According to r2SCAN, Li₂CaSiO₄ (I4̄2m, No. 121) has a maximum polar LO phonon wavenumber of 1002 cm-1.
According to r2SCAN+rVV10, ordered WTe₁.₅Se₀.₅ (Pm, No. 6) has a density of states at the Fermi energy including spin-orbit interaction of 0.17 per eV per atom.
According to r2SCAN+rVV10, O'-form P₂O₅ has a constant-volume specific heat capacity at 298 K of 0.727 J/g·K.
At the r2SCAN and HSE06 level, La2AgPtO6 (C2/m) shows a static k value of 21.7.
According to r2SCAN, Sr₃Al₂P₄ (C2/c, No. 15) has a root-mean-square displacement of Sr along one axis at 0 K of 0.045 Å, a root-mean-square displacement of Al along one axis at 0 K of 0.051 Å and a root-mean-square displacement of P along one axis at 0 K of 0.051 Å.
At the r2SCAN level, Y₆UO₁₂ (R3̄, No. 148) shows a wavenumber ν̃ of the most intense IR line of 338 cm-1, an IR intensity of the most intense mode of 3793 km/mol, a sum of infrared (IR) band intensities of 17317 km/mol and a maximum polar LO phonon wavenumber of 670 cm-1.
At the r2SCAN+rVV10 level, MnGeSe₃ (R3̄, No. 148) shows an average phonon frequency of the Mn atoms of 164 cm-1, an average phonon frequency of the Ge atoms of 197 cm-1 and an average phonon frequency of the Se atoms of 129 cm-1.
According to r2SCAN+rVV10, orthorhombic Bi2Se3 (Pnma) (at 300 K) has a frequency at which the normalised accumulated lattice thermal conductivity for 100 nm crystallites reaches 50% of 29 cm-1 and a frequency at which the normalised accumulated lattice thermal conductivity for 100 nm crystallites reaches 90% of 98 cm-1.
At the r2SCAN+rVV10 and r2SCAN level, Ga₂SiTe (I4̄2d, No. 122) shows a wavenumber ν̃ of the most intense IR line of 166 cm-1, an IR intensity of the most intense mode of 157 km/mol, a sum of infrared (IR) band intensities of 585 km/mol and a maximum polar LO phonon wavenumber of 416 cm-1.
At the r2SCAN level, L12 ScRh₃ shows a phonon energy at 50% accumulation of the 77 K electrical resistivity of 17 meV.
At the r2SCAN level, BiCd₂SbO₆ (R3, No. 146) shows a phonon free energy F_ph(50 K) of 54 meV/atom, a phonon free energy F_ph(100 K) of 51 meV/atom, a phonon free energy F_ph(200 K) of 38 meV/atom, a phonon free energy F_ph(298 K) of 16 meV/atom, a phonon free energy F_ph(600 K) of -89 meV/atom and a phonon free energy F_ph(1000 K) of -285 meV/atom.
At the r2SCAN level, MgIn₂N₂ (R3̄m, No. 166) shows a maximum polar LO phonon wavenumber of 547 cm-1.
At the r2SCAN+rVV10 level, MgCdTeSe (Cc) (at 300 K) shows a lattice thermal conductivity along the a axis of 4.7 W/m-K, a lattice thermal conductivity κ_l in the b direction of 3.8 W/m-K and a κ_L along c of 4.3 W/m-K.
At the r2SCAN level, Cs(NH3)NH2 (Pnma) shows a wavenumber ν̃ of the most intense IR line of 3190 cm-1, an IR intensity of the most intense mode of 1306 km/mol, a sum of infrared (IR) band intensities of 3017 km/mol and a maximum polar LO phonon wavenumber of 3490 cm-1.
According to r2SCAN+rVV10 and r2SCAN, Cd3ZnTe4 (I-42m) (remark: signs depend on the cell's orientation) has a piezoelectric stress coefficient e14 of -0.07 C/m² and a piezoelectric stress coefficient e36 of -0.06 C/m².
According to r2SCAN, FeAl₂ (Fddd, No. 70) (at 300 K) has a median free path of the heat carriers of 20 nm, a median group velocity of heat-carrying phonons of 3.7 km s⁻¹ and a median lifetime of the phonons responsible for heat conduction of 5.0 ps.
At the r2SCAN level, Sr₂Hf₇O₁₆ (R3̄, No. 148) shows a u_rms of Sr along c at 298 K of 0.067 Å, a u_rms,⊥c(Sr, 298 K) of 0.071 Å, a u_rms of Hf along c at 298 K of 0.053 Å, a u_rms,⊥c(Hf, 298 K) of 0.056 Å, a u_rms of O along c at 298 K of 0.071 Å and a u_rms,⊥c(O, 298 K) of 0.072 Å.
At the r2SCAN level, ScIn(BO₃)₂ (R3̄, No. 148) (at 300 K) shows an a-axis lattice thermal conductivity of a single 100 nm grain of 9.0 W/m-K, a lattice thermal conductivity along the b axis within a single 100 nm grain of 9.0 W/m-K and a c-axis lattice thermal conductivity of a single 100 nm grain of 6.3 W/m-K.
According to r2SCAN, Ag₃(AsO₄)₂ (P2₁/c, No. 14) (at 300 K) has an a-axis lattice thermal conductivity of a single 100 nm grain of 1.3 W/m-K, a lattice thermal conductivity along the b axis within a single 100 nm grain of 1.2 W/m-K and a c-axis lattice thermal conductivity of a single 100 nm grain of 1.5 W/m-K.
According to HSE06 + SOC, Ir3Ge7 (Im-3m) has an intrinsic electrical conductivity divided by the relaxation time at 300 K of 32 ×10¹⁸ per Ω m s, an intrinsic electrical conductivity divided by the relaxation time at 600 K of 33 ×10¹⁸ per Ω m s and an intrinsic electrical conductivity divided by the relaxation time at 900 K of 35 ×10¹⁸ per Ω m s.
According to r2SCAN+U, BaPrMn₂O₅ (P4/mmm, No. 123) has a mean atomic volume of 13.7 Å³ per atom.
At the r2SCAN level, Gd7LuO12 (I212121) (at 600 K) shows a lattice thermal conductivity along the a axis of 4.8 W/m-K, a lattice thermal conductivity κ_l in the b direction of 4.9 W/m-K and a κ_L along c of 4.7 W/m-K.
According to r2SCAN, BaCaAg2P2 (P-3m1) (at 300 K) has a median free path of the heat carriers of 15 nm, a median group velocity of heat-carrying phonons of 1.9 km s⁻¹ and a median lifetime of the phonons responsible for heat conduction of 7.5 ps.
According to r2SCAN+rVV10 and r2SCAN, LaCu₃Te₃ (R3̄, No. 148) has an averaged LO-phonon energy E_LO of 17 meV.
At the r2SCAN + SOC level, electron transport in InGeSe₃ (P3̄1m, No. 162) shows a maximum PF/τ at 600 K with a Seebeck coefficient of at least 100 μV/K in magnitude of 4.2 ×10¹⁰ W/(m K² s) and a maximum PF/τ at 900 K with a Seebeck coefficient of at least 100 μV/K in magnitude of 8.5 ×10¹⁰ W/(m K² s).
According to HSE06, the titanium 2p3/2 core state in cubic perovskite BaTiO₃ has a binding energy with respect to the top of the valence band of 455.55 eV.
According to r2SCAN+rVV10, Er₆CoBr₁₀ (P1̄, No. 2) (at 300 K) has a κ_lat of 0.89 W/m-K, a lattice thermal conductivity without isotope scattering of 0.89 W/m-K, a lattice thermal conductivity at a grain size of 100 nm of 0.67 W/m-K, a lattice contribution to the thermal diffusivity of 0.64 mm²/s, a volumetric specific heat at constant volume of 1.38 MJ/(m³ K) and a heat-capacity-weighted anharmonic phonon linewidth as a percentage of frequency of 2.2.
According to r2SCAN+rVV10, LaAu₃(CN)₆·3H₂O (P6₃/mcm, No. 193) has a u_rms of La along c at 298 K of 0.079 Å, a u_rms,⊥c(La, 298 K) of 0.108 Å, a u_rms of Au along c at 298 K of 0.106 Å, a u_rms,⊥c(Au, 298 K) of 0.146 Å, a u_rms of C along c at 298 K of 0.110 Å and a u_rms,⊥c(C, 298 K) of 0.149 Å.
According to r2SCAN+rVV10 and r2SCAN, BaHI (P4/nmm, No. 129) has a Froehlich coupling parameter of the electron polaron of 2.00, a stabilisation energy of the electron polaron of 71 meV, an electron effective mass including polaronic renormalisation of 0.70 mₑ, a valence-band Fröhlich constant of 2.44, a hole polaron binding energy of 90 meV and a m* (hole polaron) of 1.2 mₑ.
At the r2SCAN+rVV10 level, monoclinic InSe shows a root-mean-square displacement of In along one axis at 0 K of 0.044 Å and a root-mean-square displacement of Se along one axis at 0 K of 0.045 Å.
At the r2SCAN and r2SCAN+rVV10 level, LaPSe₄ (P2₁/m, No. 11) (remark: has imaginary modes) shows an electronic contribution to the dielectric constant of 6.00, a refractive index of 2.45, an optical anisotropy Δn of 0.340, a sub-gap reflectivity R of 0.176, an α_e of 25.7 Å³ per formula unit and a maximum polar LO phonon wavenumber of 483 cm-1.
At the r2SCAN level, BiNbO₄ (C2/c, No. 15) shows an E above hull of 21 meV/atom, an E_coh of 5.63 eV per atom, a mass per unit volume of 7.26 g/cc and a DFT+SOC formation energy of -2.206 eV per atom. When BiNbO4 (phase not stated) is measured, the density is 7.297 g/cm³ (from XRD lattice parameters).